PBEsol run on Mg4Rh3Ni in R-3m, neutral Rh vacancy (8-fold site), 32-atom cell, from the pure elements finished: defect formation enthalpy ΔH_f = 0.98 eV
r²SCAN run on InAgSeO5 in C2/c, neutral Se monovacancy, 32-atom cell, from the pure elements (remark: doubtful: two programs disagree under PBEsol) finished: defect formation enthalpy ΔH_f = 7.28 eV
r²SCAN run on Ga2In3P4As in Cm, neutral P monovacancy (site 2 of 4), 30-atom cell, from the pure elements (remark: doubtful) finished: defect formation enthalpy ΔH_f = 3.08 eV
PET-OMAD-S (machine-learned potential) run on ScNa2SbTe4 in P2/m, neutral Na monovacancy (site 1 of 2), 32-atom cell, from the pure elements finished: defect formation enthalpy ΔH_f = 1.62 eV